1. Sr4Ta2O9 (P63/m), positive charge carriers (holes): HSE06 with spin–orbit coupling (remark: The holes are so heavy that they may hop rather than move in bands, which the calculation assumes) Seebeck coefficient at 900 K and a carrier concentration of 1e+18 cm⁻³ 836 uV/K, Seebeck coefficient at 900 K and a carrier concentration of 1e+19 cm⁻³ 638 uV/K, Seebeck coefficient at 900 K and a carrier concentration of 1e+20 cm⁻³ 439 uV/K, Seebeck coefficient at 900 K and a carrier concentration of 1e+21 cm⁻³ 241 uV/K
2. Ca6N2Se3 (R-3c), temperature: 600 K: r2SCAN meta-GGA ω at 50% κ_ph accumulation 57 cm-1, ω at 90% κ_ph accumulation 215 cm-1
3. LiP (P21/c): r2SCAN meta-GGA Fröhlich polaron constant α of conduction electrons 0.666, stabilisation energy of the electron polaron 27 meV, polaron effective mass m*_p (electron) 0.56 m0, hole–LO-phonon Fröhlich coupling α_h 0.763, E_bind of the hole polaron 30 meV, hole polaron effective mass 0.68 m0
4. AlVMoO6 (P42nm): r²SCAN+U and HSE06 (remark: signs depend on the cell's orientation) piezoelectric modulus d15 0.3 pC/N, piezoelectric modulus d31 -0.1 pC/N, piezoelectric modulus d33 2.0 pC/N
5. anti-K2NiF4-type Ca4Bi2O: HSE06 hybrid DFT high-frequency dielectric constant 8.41, refractive index 2.90, birefringence 0.108, sub-gap reflectivity R 0.237, electronic polarizability 31.0 Å³ per formula unit
6. La2P4O13 (C2/c): r2SCAN meta-GGA gravimetric heat capacity at constant volume (298 K) 0.504 kJ/(kg K)
7. KNaMnO2 (Cccm), at 300 K: r²SCAN+U lattice contribution to the thermal conductivity 1.6 W/mK, κ_lat without phonon-isotope scattering 1.6 W/mK, lattice thermal conductivity including grain-boundary scattering (100 nm grains) 1.4 W/mK, lattice heat diffusivity 0.67 mm²/s, volumetric heat capacity at constant volume 2.34 MJ/(m³ K), heat-capacity-weighted anharmonic linewidth (% of frequency) 5.8
8. KSbI4 (C2/m): r²SCAN+rVV10 (remark: has imaginary modes; without LO-TO splitting) maximum zone-center phonon frequency (no LO-TO splitting) 152 cm-1
9. MnP-type PdGe (Pnma): r2SCAN meta-GGA thermal expansion coefficient along the a axis at 300 K 14.8 ×10⁻⁶ K⁻¹, b-axis CTE at 300 K 0.9 ×10⁻⁶ K⁻¹, axial thermal expansivity α_c at 300 K 21.0 ×10⁻⁶ K⁻¹
10. HfZrGe2O8 (I-4m2): r2SCAN meta-GGA high-frequency dielectric constant 4.08, lattice contribution to the static dielectric constant 9.98, refractive index 2.02, birefringence 0.098, sub-gap reflectivity R 0.114, electronic polarizability 17.0 Å³ per formula unit
11. Pb4TiO6 (Cc), holes: HSE06 with spin–orbit coupling Seebeck coefficient at 900 K and a carrier concentration of 1e+18 cm⁻³ 749 uV/K, Seebeck coefficient at 900 K and a carrier concentration of 1e+19 cm⁻³ 550 uV/K, Seebeck coefficient at 900 K and a carrier concentration of 1e+20 cm⁻³ 352 uV/K, Seebeck coefficient at 900 K and a carrier concentration of 1e+21 cm⁻³ 152 uV/K
12. anhydrite-type NaClO4, n-type carriers: r²SCAN with spin–orbit coupling Seebeck coefficient at 300 K and a carrier concentration of 1e+18 cm⁻³ -430 uV/K, Seebeck coefficient at 300 K and a carrier concentration of 1e+19 cm⁻³ -237 uV/K, Seebeck coefficient at 300 K and a carrier concentration of 1e+20 cm⁻³ -82 uV/K
13. ZrC5H5Br3 (P-1), electrons: HSE06 with spin–orbit coupling (remark: The electrons are so heavy that they may hop rather than move in bands, which the calculation assumes) max. power factor/τ (T = 300 K) 4.1 ×10¹⁰ W/(m K² s), max. power factor/τ (T = 600 K) 2.9 ×10¹⁰ W/(m K² s), max. power factor/τ (T = 900 K) 2.1 ×10¹⁰ W/(m K² s)
14. AgInSiS4 (I-4): r2SCAN meta-GGA peak electromechanical coupling k² of the shear thickness mode 4.1 %, largest thin-film piezoelectric coefficient e_31,f 0.35 C m⁻², highest figure of merit for piezoelectric energy harvesting 1.5 GPa
15. Sr3B2Se6 (C2/c): r²SCAN+rVV10 high-frequency edge of the phonon DOS 769 cm-1, maximum ω_LO(Γ) 769 cm-1, first moment of the normalized phonon density of states 209 cm-1, Debye temperature from the first moment of the phonon density of states 402 K, width of the largest phonon bandgap 287 cm-1, E_ZPE 39.0 meV atom⁻¹
16. Sc2MgIr4Ga (P4/mmm): r2SCAN meta-GGA total e–ph coupling constant 0.15, partial λ of the lowest three phonon branches relative to λ_tot 26 %, critical temperature for superconductivity 0.00 K, superconducting critical temperature T_c (anisotropic calculation) 0.00 K, electronic heat capacity coefficient renormalised by electron-phonon coupling 6.9 mJ/(K² mol of formula units), electronic density of states N(E_F) for both spin directions 0.32 per eV per atom